First-principles data

formula & symmetry & system & theory & remark & result \\
\hline
CdAlSbSe & R3m & (0001) in-plane biaxial strain of -2% & DFT-HSE06 & without LO-TO splitting & highest optical phonon frequency at Γ 350 cm-1 \\
lutetium orthotantalate (LuTaO$_{4}$) & P2/c & under uniaxial strain of +0.8% in the [010] direction & DFT-PBEsol & - & lowest zone-centre optic mode frequency (negative when imaginary) 94.25 cm-1 \\
ordered Sn$_{0.75}$Ge$_{0.25}$Se & Cm & - & DFT-HSE06 & - & theoretical bandgap 1.41 eV \\
CdSc$_{2}$O$_{4}$ & P$\bar{4}$2m & constrained to the CdGa$_{2}$O$_{4}$ lattice & B3LYP & - & lowest zone-centre optic mode frequency (negative when imaginary) 62.24 cm-1 \\
Sn$_{2}$SiS$_{2}$Se$_{4}$ & P3m1 & - & rVV10 & - & lowest zone-centre optic mode frequency (negative when imaginary) 20.22 cm-1 \\
MgTl2S4 & R-3m & - & r2SCAN+D3(BJ) & - & lowest zone-centre optic mode frequency (negative when imaginary) 21.90 cm-1 \\
CaAl$_{2}$TiO$_{6}$ & R3 & - & DFT-PBEsol & doubtful & m$_{e}$* 3.13 m_e \\
Cs$_{4}$RbCuO$_{2}$Te & P4/mmm & sheared by +3.38% between the [110] and [001] axes & DFT-HSE06 & - & lowest zone-centre optic mode frequency (negative when imaginary) 29.72 cm-1 \\
LiCu$_{3}$TiTe$_{4}$ & P$\bar{4}$3m & +4.5% biaxial strain parallel to (111), zero out-of-plane strain & DFT-r2SCAN & - & mean distance to the closest neighbouring atom 2.650 Å; distance from copper to the closest atom in its first coordination shell 2.654 Å; maximum first-shell Cu–neighbour separation r$_{max}$ 2.713 Å \\
YAu2Si2 & I4/mmm & on the lattice of YCu2Si2 & DFT-r2SCAN & - & mean distance to the closest neighbouring atom 2.433 Å; average distance from the Au site to its 4 nearest neighbors 2.429 Å \\
AuCuGa$_{2}$O$_{4}$ & P$\bar{6}$m2 & under 4 GPa & MACE-MPA-0 (machine-learned potential) & - & mean atomic volume 11.7 Å³ per atom \\
Sc$_{2}$GaAlN$_{4}$ & C2/m & - & DD-r2SCANH & - & theoretical E$_{g}$^dir 2.879 eV \\